(110)-oriented 3C-SiC surface, hydrogen-terminated film, 4.6 Å thick | HSE06@PBE | computed band gap E$_{g}$: 3.70 eV; vs observed: bulk SiC (3C, F-43m): band gap 2.36 eV (300 K)
(100)-oriented PdCoGe$_{2}$ surface in P2$_{1}$, 9.5 Å slab | DFT-PBEsol | mean nearest-neighbour distance: 2.378 Å | slab thickness d between the centres of the outermost atoms: 8.517 Å | closest atom–atom distance: 2.276 Å
IrTe2 in P-3m1, sheet, 1 layer | PBE+D3(BJ) | cleaving energy: 1.11 J/m²
SiGeN$_{2}$O in P2$_{1}$, Sb dopant on a Ge site ($\mathrm{Sb_{Ge}}$), on 1 of 6 sublattice sites | WC (remark: doubtful: it includes the strain energy of another functional's geometry) | substitution energy E$_{sub}$: 3.04 eV
(101)-oriented InKTe$_{2}$ surface in I4/mcm, 8.5 Å slab | DFT-PBE | mean nearest-neighbour distance: 2.966 Å | slab thickness d between the centres of the outermost atoms: 6.929 Å | closest atom–atom distance: 2.652 Å
(100)-oriented MoVC surface in I-4m2, 8.3 Å slab | DFT-r2SCAN | computed band gap E$_{g}$: 0.00 eV; vs observed: bulk MoVC (hexagonal): band gap 0 eV (a metal, no gap)
In$_{3}$P$_{2}$Sb in P3m1, As dopant on a P site ($\mathrm{As_{P}}$) (site 1 of 2), on 1 of 8 sublattice sites | PBE+D4 | computed highest occupied to lowest unoccupied eigenvalue gap: 0.000 eV
Sn3SSe5 in R3, sheet, 2 layers | PET-OMat-S+D3(BJ) (machine-learned potential) | cleaving energy: 0.38 J/m²
RuAl, (110) film, about 11 Å thick, with Ti for the outermost Al | DFT-PBE | mean nearest-neighbour distance: 2.583 Å | vertical height h between the lowest and highest atoms: 8.504 Å | distance from a substituent to the closest unsubstituted atom of the slab: 2.568 Å
TaAlCSi in R3m, neutral Si vacancy ($\mathrm{V_{Si}}$), pure-element reservoirs, 28-atom supercell | DFT-r2SCAN | energy of formation: 1.48 eV
GaB6As in C2, neutral As interstitial, 32-atom cell | rSCAN | electronic DOS in a window of about ±0.4 eV centered on the Fermi energy: 0.127 states/eV per atom
InBiSnTe$_{4}$ in R3m, 2D form, 1-layer-thick film | rev-vdW-DF2 | formation energy: -0.21 eV/atom
Ta5NbN3 in Cm | DFT-PBE | mean interatomic distance between niobium and its 3 nearest neighbouring atoms: 2.174 Å | mean interatomic distance between tantalum and its 3 nearest neighbouring atoms: 2.164 Å
PtPd$_{3}$Se$_{4}$S$_{4}$ in P-1 | DFT-PBEsol | ΔH$_{mix}$ relative to PdSeS (P21/c) and PtSeS (P21/c): 2.070 meV atom⁻¹
PdTeSe in P2$_{1}$3 | DFT-PBEsol | volumetric mass density: 8.087 g/cm³ | mean nearest-neighbour distance: 2.624 Å | unit-cell parameter a: 6.358 Å | mean interatomic distance between selenium and its 4 nearest neighbouring atoms: 2.630 Å | mean interatomic distance between tellurium and its 4 nearest neighbouring atoms: 2.696 Å
GeC$_{3}$Si$_{4}$O$_{16}$ in C2 | DFT-r2SCAN | formation energy: -2.04 eV/atom
(001)-oriented TiGeSi surface in C2/c, 4.4 Å slab | DFT-PBE | E$_{surf}$: 1.53 J/m²
Ge7Si3 in R3m, neutral Ge vacancy (site 4 of 7), 30-atom cell, Ge-rich | PET-OMAD-S (machine-learned potential) | energy of formation: 2.35 eV
CaF$_{2}$, thin film exposing the (010) face, thickness ≈ 7 Å, H substituted for the outermost F | HSEsol | ionization potential (IP): 6.60 eV
GaIn$_{3}$TeSe$_{3}$ in P3m1, I dopant on a Se site ($\mathrm{I_{Se}}$) (site 1 of 3), on 1 of 12 sublattice sites | PET-OMat-S+D3(BJ) (machine-learned potential) | substitution energy E$_{sub}$: 0.31 eV
In in I4/mmm, (110) surface, 13.5 Å film | DFT-PBEsol | E$_{surf}$: 0.44 J/m²; vs observed: In (I4/mmm): mean surface energy 0.63 J/m² (generally measured just below the melting point)
monoclinic CuF$_{2}$ in P2$_{1}$/c | DFT-PBE | formation energy: -1.48 eV/atom; vs observed: formation enthalpy -542.7 kJ/mol (298 K)
Zn$_{2}$SeS in P3m1, neutral S on the Se site ($\mathrm{S_{Se}}$) (site 1 of 2), pure-element reservoirs, 32-atom supercell | r²SCAN+D3(BJ)-ATM (remark: doubtful: it includes the strain energy of another functional's geometry) | energy of formation: -0.37 eV
Au$_{2}$P$_{3}$ in C2/m, Ag dopant on an Au site ($\mathrm{Ag_{Au}}$) (2-fold site), on 1 of 12 sublattice sites | DFT-PBE (remark: doubtful) | ⟨d$_{NN}$⟩ (dopant site, 2-fold coordination): 2.415 Å